## amorphous phase of Al2O3, reaction Al-O + H2 → Al-H + H-O of one molecule with one Al-O bond, for the bond that gave the lowest TS in the search
r2SCAN on r2SCAN+rVV10 geometries results
remark: barely checked against measurements; a learned potential made the glass; probably about 0.2 eV too low, to judge by coupled cluster on molecules; the search is unsure in glasses with a metal
activation energy relative to the molecule's lowest-energy state next to the bond: 0.29 eV

## Pb:ZrO2 in the antipolar Pbca phase, 9.38 cation% Pb, with compensating V_O on 4.69% of O sites, 0 GPa, Zr29Pb3O61 quasirandom supercell, single configuration
r2SCAN results
remark: not checked against measurements
min(apc, bpc, cpc): 5.033 Å
intermediate axis length of the pseudocubic unit cell: 5.171 Å
longest pseudocubic lattice constant: 5.312 Å

## Si(100)-2×1:H, with a single H on every dimer atom, reaction Si-H* + SnCl4 → Si-Cl* + SnHCl3, supercell area 1.18 nm², p_gas = 10 Pa
transition-state theory on rev-vdW-DF2//r2SCAN+rVV10 results
remark: this method missed its lab check on sticking probabilities
activation energy for reaction out of the adsorbed state from the Arrhenius equation at 250 °C: 0.86 eV
log k (base 10, k in s⁻¹) for the surface reaction from the adsorbed state at 250 °C: 4.0
log10 of the back-reaction rate constant in s⁻¹ at 250 °C: 2.4
log10 of the reactive sticking probability at 250 °C: -9.6

## single Mo adatom on the W_0.75Zn_0.25 top layer of W(110)
RPBE results
remark: the same calculation in r2SCAN+rVV10 missed its lab check on metal adatoms; the added element's arrangement is assumed
Eb of the adatom relative to the free atom (negative = bound): -4.992 eV

## cubic GaAs, Zn_i defect, 1E20 defects/cc, defect charge +2, free-carrier scattering off
HSE06 (partly with r2SCAN force constants) + T-matrix and Boltzmann transport results
remark: the same calculation in r2SCAN missed its lab check on dopants that give free carriers; the defect's scattering is probably a little low
lattice thermal conductivity κL at 200 K: 36.4 W m-1 K-1
lattice thermal conductivity κL at 400 K: 20.8 W m-1 K-1
lattice thermal conductivity κL at 600 K: 14.7 W m-1 K-1

## reaction Ru(acac)2(CO)2(g) + 8/3 SiH2I2(g) → RuSi(s) + SiI4(g) + 2 CH3CHO(g) + 4/3 CH3CCH(g) + 2/3 SiI2(g) + 4 CO(g) + 3 H2(g), acac: acetylacetonate
ωB97M(2) with measured sublimation enthalpies and rev-vdW-DF2's formation energy of the solid results
remark: the same calculation in ωB97M-V missed its lab check
ΔrH(298 K): 5.88 eV

## NH adlayer on Si-terminated Mo5Si3(110), surface cell area 1.01 nm²
optB88-vdW//rev-vdW-DF2 results
remark: not checked against measurements; the surface itself rearranges; at best metastable in rev-vdW-DF2; lies above a mixture of thinner and denser layers in rev-vdW-DF2
adsorbate formation energy averaged over the layer, 17.9 nm⁻², with chemical potentials set by NH3(g) and H2(g): -0.04 eV

## CF3C(O)CHC(CF)O(ads) → CC(O)CHC(CF3)O(ads) + F(ads) on the Ru(0001) surface
rev-vdW-DF2 results
TS C···F distance (bond cleavage): 1.92 Å
imaginary frequency of the transition state (magnitude, rigid slab): 263 cm-1
net adsorbate charge at the transition state from Bader analysis: -1.86 e
ZPE correction to Ea,fwd: -0.05 eV

## TaN in No. 187, Ru_i migration
PBEsol on r2SCAN geometries results
remark: not checked against measurements
in-plane migration barrier, (001) plane: 2.02 eV
upper bound on the migration barrier for three-dimensional diffusion: 3.47 eV
solution energy at the highest saddle point, relative to bulk Ru: 13.43 eV

## octafluorocyclobutane adsorbed on hydroxylated monoclinic HfO2(-111), with 2.3 terminal OH and 2.3 bridging OH per nm², undissociated, 0.76 molecules/nm²
RPBE-D3//r2SCAN+rVV10 results
remark: not checked against measurements
binding energy to the surface (negative if bound): -0.20 eV

## an isolated pair of neutral Y and Sb atoms, lowest electronic state found
scalar-relativistic r2SCAN results
HOMO level at 0.3 Å separation: -4.20 eV
HOMO level at 0.35 Å separation: -4.49 eV
HOMO level at 0.4 Å separation: -3.63 eV
HOMO level at 0.45 Å separation: -4.04 eV
HOMO level at 0.5 Å separation: -4.73 eV
HOMO level at 0.6 Å separation: -4.41 eV

## adsorbate-free Ir(111), C atom (bonded to 3 H and N; one of 2 alike) of intact adsorbed HNMe2, at a coverage of 0.98/nm²
r2SCAN+rVV10 results
bond distance R(C–H): 1.09 Å
bond distance R(C–N): 1.48 Å
vertical distance above the highest heavy atom of the adsorbate-free surface: 3.0 Å

## diamond-cubic Ge in No. 227, Cr_i defect, global-minimum configuration found for each charge state
r2SCAN results
principal value of the isotropic elastic dipole tensor, P, for q = +1 and EF = E_VBM (positive = expansive): 6.0 eV

## the gas-phase protolysis TiCl4 + HI → TiCl3I + HCl
PBE0-D3(BJ)//ωB97X-D3(BJ) results
remark: the same calculation in ωB97M-V missed its lab check on activation energies
enthalpy of activation at 298 K (singlet pathway, from separated reactants): 49.2 kJ/mol

## a-InGaZnO (In:Ga:Zn = 2:1:2), O atom (bonded to 2 In, 1 Ga and 1 Zn; 2.91 Å from the defect) at interstitial H (charge -1; as a hydroxyl; nearest metals Ga at 2.3 Å, In at 2.4 Å, In at 2.6 Å, Zn at 2.7 Å and In at 2.9 Å)
HSE06 on r2SCAN geometries results
remark: such values missed their lab check; a learned potential made the glass; metals trap two of the electrons, and in HSE06 such forms are almost never as stable as charge +1
C_Q(¹⁷O): 1.30 MHz

## single Ge-for-Ni substitution 1.4 Å under the terminating Al plane of NiAl(100)
r2SCAN+rVV10 on rescaled rev-vdW-DF2 geometries results
remark: the same calculation in rev-vdW-DF2 missed its lab check on pure metals; the clean slab may be magnetic; metastable, as the impurity lies over 1 eV lower away from the site
energy to replace one nickel atom with germanium, using solid germanium and ferromagnetic solid nickel as reservoirs: 2.48 eV